Simulation summary

Ba₈Bi₅Sb in I4̄
functional: r2SCAN+rVV10
field gradient Vzz (Sb): 3.32 ×10²¹ V/m²
field gradient's asymmetry (Sb): 0.00
quadrupole coupling size (Sb): 43.5 MHz
highest NQR line (Sb): 13.1 MHz